Calculated properties

HSE06-D3//r2SCAN+rVV10 run on SiMe3(OH) adsorbed on fluorinated α-Al2O3(0001), with 15.3 bridging F per nm², coverage 0.73 per nm², intact (remark: not checked against measurements) finished: adsorption energy, defined as E(adsorbate/surface) − E(surface) − E(free adsorbate) = -0.44 eV
ωB97M-V//r2SCAN+rVV10 run on HF adsorbed on α-quartz SiO2(10-10) with 7.6 vicinal silanols per nm², adsorbed without dissociation, 0.76/nm² (remark: the same calculation in r2SCAN+rVV10 missed its lab check) finished: adsorption energy, defined as E(adsorbate/surface) − E(surface) − E(free adsorbate) = -0.55 eV
rev-vdW-DF2 run on MoOI2 adsorbed on Mo(110) (remark: this method missed its lab check; some starts fell apart, so it may be short-lived) finished: energy of adsorption (negative = exothermic) = -6.25 eV, formation energy referenced to solid Mo and gas-phase HI, H2O and H2 = -5.30 eV
rev-vdW-DF2//r2SCAN+rVV10 run on CH4 adsorbed on hydroxylated β-Ga2O3(010) with 5.8 terminal OH and 5.8 bridging OH per nm², adsorbed without dissociation, 0.73/nm² (remark: not checked against measurements) finished: adsorption energy, defined as E(adsorbate/surface) − E(surface) − E(free adsorbate) = -0.19 eV
RPBE//rev-vdW-DF2 run on SiI3CH3 adsorbed on the Si-terminated NbSi2(10-12) surface (remark: the same calculation in rev-vdW-DF2 missed its lab check; an adsorbed state has a lower form, perhaps behind a barrier) finished: energy of adsorption (negative = exothermic) = 0.37 eV, formation energy (gas-phase reference states: CH4, SiH4, HI, H2) = -1.22 eV
r2SCAN+rVV10 in VASP run on SiH2Cl2 adsorbed on GaN(0001), with NH2 on three in four of the top Ga atoms and NH3 on the rest, coverage 0.95 per nm², intact (remark: not checked against measurements; the slab has an unscreened polarization field) finished: adsorption energy, defined as E(adsorbate/surface) − E(surface) − E(free adsorbate) = -0.39 eV
ωB97M-V//r2SCAN+rVV10 run on Hf(OiPr)4 adsorbed on hydroxylated anatase TiO2(001), with 4.7 terminal OH per nm², adsorbed without dissociation, 0.39/nm² (remark: not checked against measurements; distant slab atoms move, so it may depend on the cell's size; the real surface's reconstruction is left out; counts from the monomer, though the vapour can be largely dimers) finished: adsorption energy, defined as E(adsorbate/surface) − E(surface) − E(free adsorbate) = -3.20 eV
r2SCAN+rVV10 run on HF adsorbed on bare α-MoO3(010), coverage 0.77 per nm², intact (remark: not checked against measurements) finished: adsorption energy, defined as E(adsorbate/surface) − E(surface) − E(free adsorbate) = -0.30 eV
ωB97M-V//r2SCAN+rVV10 run on HNMe2 adsorbed on Si(111), with one H on each top Si atom, adsorbed without dissociation, 0.87/nm² (remark: not checked against measurements) finished: adsorption energy, defined as E(adsorbate/surface) − E(surface) − E(free adsorbate) = -0.33 eV
rev-vdW-DF2 run on AlH2(acac) on Al/Ni-terminated NiAl(110), acac: acetylacetonate (remark: this method missed its lab check) finished: energy of adsorption (negative = exothermic) = -1.94 eV, formation energy referenced to solid Al and gas-phase CH4, H2O and H2 = 2.30 eV
r2SCAN+rVV10//rev-vdW-DF2 run on HCHO* on Ir(111) (remark: the same calculation in rev-vdW-DF2 missed its lab check; some starts fell apart, so it may be short-lived) finished: energy of adsorption (negative = exothermic) = -1.33 eV, formation energy E_f with respect to gaseous CH4, H2O and H2 = 1.28 eV
RPBE run on HCN adsorbed on the clean Cu(111) surface, adsorbed without dissociation, 1.14/nm² (remark: the same calculation in r2SCAN+rVV10 missed its lab check) finished: adsorption energy, defined as E(adsorbate/surface) − E(surface) − E(free adsorbate) = 0.29 eV
HSE06-D3//r2SCAN+rVV10 run on HfCl4 adsorbed on bare monoclinic HfO2(001), coverage 0.95 per nm², intact (remark: not checked against measurements; partly dissociated, with a bond stretched by over 18%; the surface is metastable, as it has a lower form; a bond of the surface opens) finished: adsorption energy, defined as E(adsorbate/surface) − E(surface) − E(free adsorbate) = -4.66 eV
RPBE//rev-vdW-DF2 run on SiClI3* on Si-terminated IrSi(011) (setting with b < a < c) (remark: the same calculation in rev-vdW-DF2 missed its lab check; some starts fell apart, so it may be short-lived) finished: energy of adsorption (negative = exothermic) = 0.33 eV, formation energy (gas-phase reference states: HCl, SiH4, HI, H2) = -2.07 eV
HSE06-D3//r2SCAN+rVV10 run on SiH2(NMe2)2 adsorbed on a free monolayer of MoS2, adsorbed without dissociation, 0.72/nm² (remark: not checked against measurements) finished: adsorption energy, defined as E(adsorbate/surface) − E(surface) − E(free adsorbate) = -0.67 eV
RPBE-D3//r2SCAN+rVV10 run on SiH2I2 adsorbed on a clean amorphous InGaZnO4 surface, adsorbed without dissociation, 0.86/nm² (remark: not checked against measurements; one small patch, and a learned potential made the glass; at best metastable, as a reacted form is lower in r2SCAN+rVV10) finished: adsorption energy, defined as E(adsorbate/surface) − E(surface) − E(free adsorbate) = -1.10 eV
rev-vdW-DF2//r2SCAN+rVV10 run on SiH3(NMe2) adsorbed on Ge(100)-(2×1), with one OH and one H on each dimer, and every OH on the same side of the row, adsorbed without dissociation, 0.78/nm² (remark: not checked against measurements; at best metastable, as a reacted form is lower in r2SCAN+rVV10) finished: adsorption energy, defined as E(adsorbate/surface) − E(surface) − E(free adsorbate) = -0.63 eV
HSE06-D3//r2SCAN+rVV10 run on MgCp2 adsorbed on Si0.5Ge0.5(100)-(2×1), with one Cl on each dimer atom, adsorbed without dissociation, 0.82/nm² (remark: not checked against measurements; one random arrangement of the alloy; at best metastable, as a reacted form is lower in r2SCAN+rVV10) finished: adsorption energy, defined as E(adsorbate/surface) − E(surface) − E(free adsorbate) = -0.52 eV
optB88-vdW//rev-vdW-DF2 run on Mo(N(CH3)2)4 adsorbed on Si-terminated tetragonal MoSi2(112) precovered with 6.1 Cl per nm², 1.65 nm² cell (remark: the same calculation in rev-vdW-DF2 missed its lab check on clean surfaces; the surface itself rearranges; includes a transfer of charge that depends on the cell, and is probably overstated; the search may have missed a lower arrangement of the layer; may include a further rebuilding of the surface) finished: energy of adsorption (negative = exothermic) = -2.10 eV
rev-vdW-DF2 run on CO adsorbed on Rh(111) precovered with 6.0 O per nm², 1.01 nm² cell (remark: this method missed its lab check on clean surfaces) finished: energy of adsorption (negative = exothermic) = -1.90 eV, E_ads − E_ads(clean surface), positive if weaker = 0.20 eV
HSE06-D3//r2SCAN+rVV10 run on SiCl4 adsorbed on fluorinated bixbyite In2O3(111), with 10.1 F per nm², coverage 0.56 per nm², intact (remark: not checked against measurements; one of several forms of this termination; at best metastable, as a reacted form is lower in r2SCAN+rVV10; a bond of the surface opens) finished: adsorption energy, defined as E(adsorbate/surface) − E(surface) − E(free adsorbate) = -0.72 eV
r2SCAN+rVV10 run on ClF3/OH:4H-SiC(0001), with each top-layer Si bonded to a single OH, adsorbed without dissociation, 1.02/nm² (remark: not checked against measurements; an idealized termination) finished: adsorption energy, defined as E(adsorbate/surface) − E(surface) − E(free adsorbate) = -0.53 eV
r2SCAN+rVV10//rev-vdW-DF2 run on Ru(C6H6)(chd) adsorbed on Ru(0001) precovered with 1.3 C6H6 per nm², 1.59 nm² cell, chd: 1,3-cyclohexadiene (remark: the same calculation in rev-vdW-DF2 missed its lab check on clean surfaces) finished: energy of adsorption (negative = exothermic) = -1.55 eV, E_ads − E_ads(clean surface), positive if weaker = 0.60 eV
HSE06-D3//r2SCAN+rVV10 run on PH3 adsorbed on bare β-Si3N4(0001), coverage 0.67 per nm², intact (remark: not checked against measurements; the surface is metastable, as it has a lower form; at best metastable, as a reacted form is lower in r2SCAN+rVV10) finished: adsorption energy, defined as E(adsorbate/surface) − E(surface) − E(free adsorbate) = -2.01 eV
rev-vdW-DF2 run on AlClI2 adsorbed on the Al-terminated Al3Ti(110) surface (remark: this method missed its lab check; some starts fell apart, so it may be short-lived) finished: energy of adsorption (negative = exothermic) = -2.33 eV, formation energy referenced to solid Al and gas-phase HCl, HI and H2 = -5.13 eV
r2SCAN+rVV10//rev-vdW-DF2 run on CH3OH adsorbed on Al-terminated Al3Ta(110) (remark: the same calculation in rev-vdW-DF2 missed its lab check) finished: energy of adsorption (negative = exothermic) = -0.83 eV, formation energy E_f with respect to gaseous CH4, H2O and H2 = 0.45 eV
RPBE//rev-vdW-DF2 run on CH3Cl(ads) on NiSi(111) with Ni/Si termination (remark: the same calculation in rev-vdW-DF2 missed its lab check) finished: energy of adsorption (negative = exothermic) = 0.12 eV, formation energy E_f with respect to gaseous CH4, HCl and H2 = 1.06 eV
rev-vdW-DF2 run on EtCpH adsorbed on Al-terminated RuAl(100), EtCpH: 1-ethylcyclopentadiene (remark: this method missed its lab check) finished: energy of adsorption (negative = exothermic) = -1.49 eV, formation energy ΔEf with respect to gaseous CH4 and H2 = 5.62 eV
r2SCAN+rVV10//rev-vdW-DF2 run on HiPr-amd adsorbed on Co/Si-terminated CoSi(100), HiPr-amd: N,N'-diisopropylacetamidine (remark: the same calculation in rev-vdW-DF2 missed its lab check; the slab's lower magnetic state isn't used) finished: energy of adsorption (negative = exothermic) = -2.27 eV, formation energy E_f with respect to gaseous CH4, NH3 and H2 = 5.33 eV
vdW-DF2 run on hexafluorobutadiene adsorbed on bare Ni(111), adsorbed without dissociation, 1.20/nm² (remark: the same calculation in r2SCAN+rVV10 missed its lab check) finished: adsorption energy, defined as E(adsorbate/surface) − E(surface) − E(free adsorbate) = -0.70 eV
r2SCAN+rVV10//rev-vdW-DF2 run on AlHI2 adsorbed on Al/Rh-terminated RhAl(110) (remark: the same calculation in rev-vdW-DF2 missed its lab check; a bond is so stretched that an adsorbate may be little more than its pieces; some starts fell apart, so it may be short-lived) finished: energy of adsorption (negative = exothermic) = -3.45 eV, formation energy (reference species: Al(s), HI(g), H2(g)) = -4.90 eV
vdW-DF2 run on CoCp(CO)2 adsorbed on TiN(111), with a full layer of NH in the places of the next N, coverage 1.08 per nm², intact (remark: not checked against measurements; an idealized termination) finished: adsorption energy, defined as E(adsorbate/surface) − E(surface) − E(free adsorbate) = -0.57 eV